Calculated properties

We ran r²SCAN shifted to the HSE06 gap on Mg<sub>4</sub>N<sub>2</sub>S [Cmcm] and found that its refractive index at 589 nm (along a) is 2.45, its refractive index at 589 nm (along b) is 2.41 and its refractive index at 589 nm (along c) is 2.47.
When Na<sub>3</sub>CaIn<sub>3</sub>Cl<sub>8</sub> [R-3m] is calculated with r²SCAN+rVV10 shifted to the HSE06 gap, the refractive index at 589 nm (across c) is 1.95 and the refractive index at 589 nm (along c) is 1.97.
We ran r²SCAN+rVV10 shifted to the HSE06 gap on C<sub>18</sub>H<sub>36</sub>B<sub>20</sub>Cu<sub>2</sub> [P-1] and found that its refractive index at 589 nm (at 41° from b) is 1.78, its refractive index at 589 nm (at 31° from a) is 1.86 and its refractive index at 589 nm (at 22° from c) is 1.92.
We ran r²SCAN+U shifted to the HSE06 gap on SrFeTeO<sub>6</sub> [P-31c] and found that its refractive index at 589 nm (across c) is 2.00 and its refractive index at 589 nm (along c) is 1.99.
When Na<sub>3</sub>CeY<sub>2</sub>Se<sub>6</sub> [C2/m] is calculated with r²SCAN+rVV10 shifted to the HSE06 gap, the refractive index at 589 nm (perpendicular to the ab plane) is 2.14, the refractive index at 589 nm (along a) is 2.25 and the refractive index at 589 nm (along b) is 2.25.
When CrFrTe2 [R3m] is calculated with r²SCAN+rVV10 shifted to the HSE06 gap, the refractive index at 589 nm (across c) is 3.12 and the refractive index at 589 nm (along c) is 3.40.
We ran r²SCAN+rVV10 shifted to the HSE06 gap on Na<sub>3</sub>Ac<sub>2</sub>BiS<sub>6</sub> [C2/m] and found that its refractive index at 589 nm (perpendicular to the ab plane) is 2.43, its refractive index at 589 nm (along a) is 2.58 and its refractive index at 589 nm (along b) is 2.58.
When NiSnTeO<sub>6</sub> [P-31c] is calculated with r²SCAN+U shifted to the HSE06 gap, the refractive index at 589 nm (across c) is 2.02 and the refractive index at 589 nm (along c) is 1.95.
We ran r²SCAN+U shifted to the HSE06 gap on monazite-type CePO<sub>4</sub> and found that its refractive index at 589 nm (along b) is 1.73, its refractive index at 589 nm (nearly perpendicular to the ab plane) is 1.74 and its refractive index at 589 nm (at 5° from a) is 1.77. In experiments on it, the refractive index is 1.8 (monazite, at 589 nm, single rounded value).
When EuInBr<sub>3</sub> [Cmcm] is calculated with r²SCAN+rVV10 shifted to the HSE06 gap, the refractive index at 589 nm (along a) is 2.08, the refractive index at 589 nm (along b) is 2.02 and the refractive index at 589 nm (along c) is 2.01.
When CsPaF6 [R-3] is calculated with r²SCAN shifted to the HSE06 gap, the refractive index at 589 nm (across c) is 1.51 and the refractive index at 589 nm (along c) is 1.53.
When RaPb<sub>2</sub>O<sub>2</sub>Te [P2<sub>1</sub>/m] is calculated with r²SCAN+rVV10 shifted to the HSE06 gap, the refractive index at 589 nm (along b) is 2.74, the refractive index at 589 nm (perpendicular to the bc plane) is 2.96 and the refractive index at 589 nm (along c) is 3.16.
When C<sub>12</sub>H<sub>26</sub>S<sub>2</sub> [P-1] is calculated with r²SCAN+rVV10 shifted to the HSE06 gap, the refractive index at 589 nm (at 36° from c) is 1.67, the refractive index at 589 nm (at 20° from a) is 1.67 and the refractive index at 589 nm (at 29° from b) is 1.72.
When NaTlPb<sub>2</sub>Br<sub>6</sub> [R3] is calculated with r²SCAN shifted to the HSE06 gap with spin–orbit coupling, the refractive index at 589 nm (across c) is 2.35 and the refractive index at 589 nm (along c) is 2.32.
We ran r²SCAN+rVV10 shifted to the HSE06 gap on KNaCeSe<sub>3</sub> [P2<sub>1</sub>/m] and found that its refractive index at 589 nm (at 40° from a) is 2.80, its refractive index at 589 nm (along b) is 3.18 and its refractive index at 589 nm (at 42° from c) is 3.63.
We ran r²SCAN+rVV10 shifted to the HSE06 gap on Tl2HgCl2F2 [I4/mmm] and found that its refractive index at 589 nm (across c) is 2.01 and its refractive index at 589 nm (along c) is 2.19.
We ran r²SCAN+rVV10 shifted to the HSE06 gap on K<sub>3</sub>Re<sub>2</sub>OBr<sub>10</sub> [I422] and found that its refractive index at 589 nm (across c) is 2.42 and its refractive index at 589 nm (along c) is 3.41.
When BaPrAgSe<sub>2</sub>S [Cmcm] is calculated with r²SCAN+rVV10 shifted to the HSE06 gap, the refractive index at 589 nm (along a) is 2.80, the refractive index at 589 nm (along b) is 2.72 and the refractive index at 589 nm (along c) is 2.72.
When EuCrGeO5 [Pbam] is calculated with r²SCAN+U shifted to the HSE06 gap, the refractive index at 589 nm (along a) is 2.30, the refractive index at 589 nm (along b) is 0.76 and the refractive index at 589 nm (along c) is 2.69.
When UCu4Ba2Se6 [P21/c] is calculated with r²SCAN shifted to the HSE06 gap, the refractive index at 589 nm (at 28° from a) is 2.83, the refractive index at 589 nm (at 11° from c) is 2.98 and the refractive index at 589 nm (along b) is 3.33.
When CaZrO<sub>3</sub> [Pbam] is calculated with r²SCAN shifted to the HSE06 gap, the refractive index at 589 nm (along a) is 2.01, the refractive index at 589 nm (along b) is 2.03 and the refractive index at 589 nm (along c) is 2.02. In the lab, CaZrO3 (orthorhombic perovskite, Pnma) shows a refractive index of 2.05 (at 589 nm, least principal value).
When Cs2HfO3 [Cmcm] is calculated with r²SCAN shifted to the HSE06 gap, the refractive index at 589 nm (along a) is 1.82, the refractive index at 589 nm (along b) is 1.87 and the refractive index at 589 nm (along c) is 1.84.
When Na<sub>2</sub>Si<sub>2</sub>S<sub>5</sub> [Cmcm] is calculated with r²SCAN shifted to the HSE06 gap, the refractive index at 589 nm (along a) is 2.12, the refractive index at 589 nm (along b) is 2.10 and the refractive index at 589 nm (along c) is 2.09.
We ran r²SCAN+rVV10 shifted to the HSE06 gap on K<sub>2</sub>PaNp<sub>2</sub>Se<sub>6</sub> [C2/m] and found that its refractive index at 589 nm (perpendicular to the ab plane) is 2.18, its refractive index at 589 nm (at 34° from a) is 2.69 and its refractive index at 589 nm (at 34° from b) is 2.78.